At the r2SCAN level, BO3Si (R3) shows a net moment of 0.00 μB per atom.
At the r2SCAN level, SrBi6S4 (R-3m) shows a net moment of 0.00 μB per atom.
At the r2SCAN level, Y2HfO5 (C2/c) shows a net moment of 0.00 μB per atom.
According to r2SCAN, AgIn5Pt4 (P3m1) has a net moment of 0.00 μB per atom.
At the r2SCAN+rVV10 level, BaK2Mo2O8 (R3m) shows a net moment of 0.00 μB per atom.
At the PBEsol level, Ta3Ge (P42/n) shows a net moment of 0.00 μB per atom.
According to r2SCAN, AlGe (Pmma) has a net moment of 0.00 μB per atom.
At the r2SCAN level, YHf2N2 (R-3m) shows a net moment of 0.00 μB per atom.
According to r2SCAN, BeS2Zn (Pmc21) has a net moment of 0.00 μB per atom.
According to r2SCAN, Bi2Ir3SSe (R3m) has a net moment of 0.00 μB per atom.
According to r2SCAN+U+rVV10, CoCsNi2O6 (P-31m) has a net moment of 0.00 μB per atom.
At the r2SCAN+rVV10 level, ordered BaIn1.5Ga0.5P2 (P3m1) shows a net moment of 0.00 μB per atom.
According to r2SCAN+rVV10, Cd2Cl6HgPt3Te6 (P-31m) has a net moment of 0.00 μB per atom.
According to r2SCAN+D4, Hg9Sc2Ge4F24 (P-1) has a net moment of 0.00 μB per atom.
According to r2SCAN, Sr3Ca2Ge (P4132) (remark: the magnetic order is undecided) has a net moment of 0.17 μB per atom.
At the r2SCAN level, As3Li3Mg2Zn (Imm2) shows a net moment of 0.00 μB per atom.
At the r2SCAN+rVV10 level, Cu3In6SiTe13Tl (R3) shows a net moment of 0.00 μB per atom.
At the r2SCAN level, BaHfKO6Ta (P4/nmm) shows a net moment of 0.00 μB per atom.
According to r2SCAN+rVV10, AlAsTe (Pnma) has a net moment of 0.00 μB per atom.
According to r2SCAN, Ba3InLaP4 (R3m) has a net moment of 0.00 μB per atom.
According to r2SCAN, Be2O5Te (C2/c) has a net moment of 0.00 μB per atom.
According to HSE06, Rb4TlZr7Ti4Nb7O42 (P1) has a net moment of 0.00 μB per atom.
At the r2SCAN+rVV10 level, O4ReTi (P2/c) shows a net moment of 0.00 μB per atom.
According to r2SCAN, Pd5TlGe (P4/mmm) has a net moment of 0.00 μB per atom.